Computed values

## gas-phase dissociative electron attachment e⁻ + Hthd → (CH3)3CCCHC(O)C(CH3)3⁻ + OH, parent molecule: 2,2,6,6-tetramethyl-3,5-heptanedione (enol)
r2SCAN-D4//ωB97X-D3(BJ) results
remark: not checked against measurements
thermochemical threshold energy at 0 K: 3.71 eV

## aqueous Si-N bond rupture in the Si(OSiH3)(NH2)2-NHSiH3 cluster model of Si oxynitride with HF and H3O⁺ as co-reactants, 1 M pre-complexed etchant, +3 explicit H2O, associative route
ωB97M-V/SMD//B3LYP-D4 results
remark: this method missed its lab check
electronic energy of the reactant complex relative to the separated reactants: -94.8 kJ/mol
electronic energy of the first transition state relative to the separated reactants (Si-F forms and H transfer): -84.8 kJ/mol
electronic energy of the first intermediate relative to the separated reactants (adduct): -132.6 kJ/mol
electronic energy of the second transition state relative to the separated reactants (2 H transfers): -133.4 kJ/mol
electronic energy of the second intermediate relative to the separated reactants (adduct): -181.5 kJ/mol
electronic energy of the third transition state relative to the separated reactants (Si-O forms): -154.5 kJ/mol

## gaseous Si(CH2SiMe3)F3⁻, doublet, anion of: trifluoro(trimethylsilylmethyl)silane
ωB97X-D3(BJ) results
remark: the ion is at best metastable
zero-point energy: 3.974 eV

## polar orthorhombic (Pca21) Hf0.5Zr0.5O2 with Gd on 12.5% of the cation sites, Si on 6.25% of the cation sites and compensating vacancies on 3.12% of the O sites, stress-free, one quasi-random Hf13Zr13Gd4Si2O62 cell
PBEsol results
remark: not checked against measurements; a more distorted form of the stress-free polar phase is lower; 4f levels left out
theoretical band gap (counting any defect levels): 3.9 eV

## isolated system of one neutral helium atom and one neutral ruthenium atom, ΔE = E_pair − ΣE_atom, lowest electronic state identified
scalar-relativistic r2SCAN results
remark: not checked against measurements
interaction energy (0.3 Å apart): 789.1 eV
interaction energy (0.35 Å apart): 554.4 eV
interaction energy (0.4 Å apart): 394.2 eV
interaction energy (0.45 Å apart): 283.9 eV
interaction energy (0.5 Å apart): 207.3 eV
interaction energy (0.6 Å apart): 115.5 eV

## RuAl (space group Pm-3m, #221), free-standing (110) nanofilm (thickness 0.63 nm), 3-atomic-layer slab, ordered Cl adsorption on the top side at a coverage of 7.9 × 10¹⁴ atoms/cm²
RPBE on rescaled r2SCAN geometries results
remark: functionals differ widely on its moments
largest atomic magnetic moment: 0.00 μB

## the aqueous equilibrium [Cd(H2O)7]²⁺ + CH2N5⁻ ⇌ [Cd(CH2N5)(H2O)5]⁺ + 2 H2O, ligand, in any protonation state: 5-aminotetrazolate
r2SCAN-D4/SMD//B3LYP-D4 with 12 explicit outer waters results
remark: the same calculation in ωB97M-V/SMD missed its lab check; the method's mean absolute error on like measurements is 1.9 log units
log10 of the binding constant at 25 °C: 5.3

## electron-attachment-induced dissociation of gaseous TiH into Ti⁻ and a neutral hydrogen atom
B2GP-PLYP-D3(BJ)//ωB97X-D3(BJ) results
remark: not checked against measurements
thermochemical threshold energy at 0 K: 2.21 eV

## beta-Si3N4 (space group P63/m, #176), P atom occupying a Si lattice site (P_Si), spin state with total moment 0 μB for defect charge +1 and 1 μB for defect charge 0
HSE06 + one-dimensional multiphonon theory results
remark: one charge is never the lowest (negative U); such values missed their lab check badly, and real capture can be far faster
direct multiphonon capture cross-section at 300 K (hole capture at charge 0): 3.3e-24 cm²
direct multiphonon capture cross-section at 450 K (hole capture at charge 0): 2.5e-23 cm²
direct multiphonon capture coefficient at 300 K (hole capture at charge 0): 3.8e-17 cm³/s
activation energy of the capture cross-section near 300 K (hole capture at charge 0): 0.10 eV

## Si0.5Ge0.5(100)-(2×1), with one H on each dimer atom, etch step (*Ge)(*GeH)(*Si)SiH + H2O(g) + H2O(g) → (*Ge)(*GeH)(*Si)Si(OH) + H2(g) + H2O(g) (H2O replacing H, with a second H2O as the proton's relay), initial first coordination shell of one Si: H, Si, Ge and Ge at 1.49, 2.36, 2.40 and 2.45 Å respectively, in-plane cell area 1.22 nm²
RPBE//r2SCAN+rVV10 results
remark: not checked against measurements; one random arrangement of the alloy
co-adsorption energy of both molecules before reaction (negative if bound): 0.11 eV
reaction energy (from the separated reactants to the separated products): -0.41 eV
reaction energy (from the separated reactants to the adsorbed products, before desorption): -0.32 eV
desorption energy of both gaseous products: -0.09 eV

## InP, Ti at an interstitial site (Ti_i)
DD-RSH-CAM results
remark: a lower state may be missing; less sure for a partly filled d or f shell; a charge may not be stable; this method missed its lab check
transition level above valence band (+4/+3): 0.01 eV
transition level below conduction band (+4/+3): 1.44 eV

## p(2×2) asymmetric-dimer model of clean Si(100), one impact of a neutral 50 eV Ar atom, incident along the normal, on a line that passes 1.79 Å from Si at the top and 0.84 Å from Si 1.4 Å below the top, slab at 0 K, at the moment of the greatest force on the projectile
PBEsol on r2SCAN geometries results
remark: not checked against measurements; one trajectory, not a mean
potential energy (relative to the slab at rest and the projectile far away): 14.68 eV

## Ir(111), with a quarter layer of O in fcc hollows (2×2), surface Ir atom (bonded to 9 Ir, and to F of the adsorbate; 1.3 Å below the adsorbate-free surface's top heavy atom) beside intact adsorbed hexafluorobutadiene, coverage 0.98 per nm²
r2SCAN+rVV10 results
remark: at best metastable, as a reacted form is lower; a bond of the surface opens
shortest bond length Ir-Ir: 2.62 Å
longest bond length Ir-Ir: 2.78 Å
bond length Ir-F (to the adsorbate): 2.33 Å

## rutile-structured SnO2(110) after surface fluorination to 9.3 F/nm², reaction SnCl2* + F* + HCl(g) → SnCl3* + HF(g) at a top Sn atom (originally bonded to 5 O and 1 F), A = 1.29 nm² per surface cell
r2SCAN+rVV10 results
remark: not checked against measurements; a state may be metastable; sensitive to the slab's thickness
reaction energy of the ligand's uptake: -0.05 eV

## Pbcn Hf0.5Zr0.5O2 with Sn on 6.25% of cation sites and uncompensated O vacancies on 3.12% of O sites, zero stress, one Hf15Zr15Sn2O62 special quasirandom structure (SQS)
r2SCAN+rVV10 results
effective coordination number of Sn: 5.0
mean bond length of Sn: 2.232 Å
effective coordination number of Hf: 5.7
mean bond length of Hf: 2.074 Å
effective coordination number of Zr: 5.6
mean bond length of Zr: 2.095 Å

## gas-phase dissociation SbH2(NHMe) → SbH(NHMe) + H
r2SCAN-D4//ωB97X-D3(BJ) results
remark: not checked against measurements
bond dissociation energy at 0 K: 2.59 eV